Computed values

A Bi_Zr center (site 1 of 2) in rhombohedral Ti5Zr3N8 (R-3m) (11.1% Bi) was studied in r2SCAN, where its density of states within about 0.4 eV of the Fermi level equals 0.390 states/eV per atom.